Simulation summary

compound & symmetry & case & method & calculated bandgap energy [eV] \\
\hline
InNbS2Se2 & Pm & -0.75% uniaxial strain along [001] & rev-vdW-DF2 & 0.00 \\
Na6NAs & P-6m2 & - & rSCAN & 0.00 \\